First-principles data

Calculations on Ba3In4O9 in R32, no. 155 with HSE06 yield a calculated VBM–CBM gap of 3.15 eV.

Calculations on Mg5ZnO6 in C2/m with HSE06 yield a calculated minimum direct band gap of 5.89 eV.

With r2SCAN+U, we obtain for Hg2W3O8 in P63mc, no. 186 a modulus of rigidity (G) of 39 GPa and a Young's modulus E of 109 GPa.

With r²SCAN, we obtain for CaPt4In6 in I-42m, no. 121 a net magnetic moment μ of 0.00 Bohr magnetons per atom.

With Boltzmann equation in the hybrid HSE06, we obtain for LiGdCl4 in I41/a (temperature: 300) (remark: without scattering by spins) an average κ_L at 300 K (HSE06, BTE) of 1.43 W/m-K, a lattice thermal conductivity along the least conductive direction at 300 K (BTE, HSE06) of 1.38 W/m-K and a max/min LTC anisotropy at 300 K (DFT-HSE06 + BTE) of 1.11.

Calculations on MnFeGa2 in P4/mmm, no. 123 with r²SCAN yield a bulk modulus of 122 GPa.

With r²SCAN, we obtain for Na3Hg4Tl2 in Cccm, no. 66 a ρ_ph(300 K) along the best-conducting direction (r2SCAN) of 15.83 μΩ-cm.

With r²SCAN, we obtain for LiErO2 in P21/c an enthalpy of formation of -3.23 eV/atom.